Calculated properties

triclinic CuBaP2O7 [P-1], calculated at 300 K
functional: DFT (r2SCAN)
κL: 2.1 W m⁻¹ K⁻¹
κL (isotopically pure): 2.1 W m⁻¹ K⁻¹
lattice contribution to the thermal conductivity with 100 nm grains: 1.7 W m⁻¹ K⁻¹
phonon thermal diffusivity: 0.97 mm²/s
heat capacity at constant volume (Cv): 2.15 MJ/(m³ K)
heat-capacity-weighted anharmonic linewidth-to-frequency ratio in percent: 2.4

monoclinic PaPtMnO6 [C2/c], calculated at 300 K
functional: DFT (r2SCAN)
κL,a: 6.8 W m⁻¹ K⁻¹
phonon thermal conductivity along b: 4.5 W m⁻¹ K⁻¹
lattice thermal conductivity along the c axis: 4.5 W m⁻¹ K⁻¹

monoclinic ScYSi2O7 [C2], calculated at 300 K
functional: DFT (r2SCAN)
κL: 7.3 W m⁻¹ K⁻¹
κL (isotopically pure): 7.4 W m⁻¹ K⁻¹
lattice contribution to the thermal conductivity with 100 nm grains: 4.8 W m⁻¹ K⁻¹
phonon thermal diffusivity: 3.2 mm²/s
heat capacity at constant volume (Cv): 2.29 MJ/(m³ K)
heat-capacity-weighted anharmonic linewidth-to-frequency ratio in percent: 1.5

monoclinic Cr2FeSeS3 [Cm], calculated at 600 K
functional: DFT (r2SCAN)
κL: 1.6 W m⁻¹ K⁻¹
κL (isotopically pure): 1.6 W m⁻¹ K⁻¹
lattice contribution to the thermal conductivity with 100 nm grains: 1.3 W m⁻¹ K⁻¹
phonon thermal diffusivity: 0.68 mm²/s
heat capacity at constant volume (Cv): 2.29 MJ/(m³ K)
heat-capacity-weighted anharmonic linewidth-to-frequency ratio in percent: 5.0

hexagonal Zr5Sb3S [P63/mcm], calculated at 600 K
functional: DFT (r2SCAN)
remark: metallic, and in good metals electrons carry most of the heat; the lattice part leaves out scattering by electrons, so may be too high
κL: 1.9 W m⁻¹ K⁻¹
κL (isotopically pure): 1.9 W m⁻¹ K⁻¹
lattice contribution to the thermal conductivity with 100 nm grains: 1.7 W m⁻¹ K⁻¹
phonon thermal diffusivity: 0.96 mm²/s
heat capacity at constant volume (Cv): 1.95 MJ/(m³ K)
heat-capacity-weighted anharmonic linewidth-to-frequency ratio in percent: 2.9

orthorhombic technetium tetrachloride (TcCl4) [Pbca], calculated at 300 K
functional: r2SCAN+rVV10
κL,a: 1.8 W m⁻¹ K⁻¹
phonon thermal conductivity along b: 0.59 W m⁻¹ K⁻¹
lattice thermal conductivity along the c axis: 0.49 W m⁻¹ K⁻¹

rhombohedral ZrIn3Sc3Se8 [R-3m], calculated at 300 K
functional: r2SCAN+rVV10
κL: 0.92 W m⁻¹ K⁻¹
κL (isotopically pure): 0.93 W m⁻¹ K⁻¹
lattice contribution to the thermal conductivity with 100 nm grains: 0.83 W m⁻¹ K⁻¹
phonon thermal diffusivity: 0.61 mm²/s
heat capacity at constant volume (Cv): 1.52 MJ/(m³ K)
heat-capacity-weighted anharmonic linewidth-to-frequency ratio in percent: 5.3

β-cobalt sulfate, calculated at 300 K
functional: r2SCAN+U
κL,a: 3.4 W m⁻¹ K⁻¹
phonon thermal conductivity along b: 2.7 W m⁻¹ K⁻¹
lattice thermal conductivity along the c axis: 2.6 W m⁻¹ K⁻¹

orthorhombic neodymium(III) sulfide, calculated at 600 K
functional: DFT (r2SCAN)
κL,a: 1.3 W m⁻¹ K⁻¹
phonon thermal conductivity along b: 1.9 W m⁻¹ K⁻¹
lattice thermal conductivity along the c axis: 1.1 W m⁻¹ K⁻¹

hexagonal BiCa3N [P63/mmc], calculated at 300 K
functional: r2SCAN+rVV10
κL,a: 2.7 W m⁻¹ K⁻¹
phonon thermal conductivity along b: 2.7 W m⁻¹ K⁻¹
lattice thermal conductivity along the c axis: 11 W m⁻¹ K⁻¹

defect chalcopyrite ZnGa2S4 [I-4], at 600 K
functional: DFT (r2SCAN)
κL,a: 6.2 W m⁻¹ K⁻¹
phonon thermal conductivity along b: 6.2 W m⁻¹ K⁻¹
lattice thermal conductivity along the c axis: 8.2 W m⁻¹ K⁻¹

rhombohedral PtZnF6 [R-3], calculated at 300 K
functional: DFT (r2SCAN)
κL: 6.9 W m⁻¹ K⁻¹
κL (isotopically pure): 6.9 W m⁻¹ K⁻¹
lattice contribution to the thermal conductivity with 100 nm grains: 5.2 W m⁻¹ K⁻¹
phonon thermal diffusivity: 2.5 mm²/s
heat capacity at constant volume (Cv): 2.77 MJ/(m³ K)
heat-capacity-weighted anharmonic linewidth-to-frequency ratio in percent: 2.7

tetragonal GaIr2Ta2Sb [I-42d], calculated at 300 K
functional: DFT (r2SCAN)
κL,a: 20 W m⁻¹ K⁻¹
phonon thermal conductivity along b: 20 W m⁻¹ K⁻¹
lattice thermal conductivity along the c axis: 18 W m⁻¹ K⁻¹

Mn2SnO4 [Imma], at 600 K
functional: r2SCAN+U
κL: 6.3 W m⁻¹ K⁻¹
κL (isotopically pure): 6.3 W m⁻¹ K⁻¹
lattice contribution to the thermal conductivity with 100 nm grains: 4.1 W m⁻¹ K⁻¹
phonon thermal diffusivity: 2.0 mm²/s
heat capacity at constant volume (Cv): 3.09 MJ/(m³ K)
heat-capacity-weighted anharmonic linewidth-to-frequency ratio in percent: 3.9

Y3SbO7 [P-1], at 600 K
functional: DFT (r2SCAN)
κL: 2.5 W m⁻¹ K⁻¹
κL (isotopically pure): 2.5 W m⁻¹ K⁻¹
lattice contribution to the thermal conductivity with 100 nm grains: 2.0 W m⁻¹ K⁻¹
phonon thermal diffusivity: 0.85 mm²/s
heat capacity at constant volume (Cv): 2.91 MJ/(m³ K)
heat-capacity-weighted anharmonic linewidth-to-frequency ratio in percent: 5.5

tetragonal ZnMg6CaO8 [P4/mmm], calculated at 300 K
functional: DFT (r2SCAN)
κL: 9.1 W m⁻¹ K⁻¹
κL (isotopically pure): 9.3 W m⁻¹ K⁻¹
lattice contribution to the thermal conductivity with 100 nm grains: 5.4 W m⁻¹ K⁻¹
phonon thermal diffusivity: 2.8 mm²/s
heat capacity at constant volume (Cv): 3.22 MJ/(m³ K)
heat-capacity-weighted anharmonic linewidth-to-frequency ratio in percent: 2.7